Simulation summary

formula & space group & method & bulk modulus [GPa] \\
\hline
WRu5Al4 & P4/mmm & PET-OMat-S (machine-learned potential) & 207 \\
MnCuAgSiTe4 & I-4, tetragonal & PET-OMat-S (machine-learned potential) & 45 \\
HfTi2NbN4 & Pmm2 & PET-OMat-S (machine-learned potential) & 267 \\
PbGe3O8 & Cmmm, orthorhombic & DFT-PBEsol & 197 \\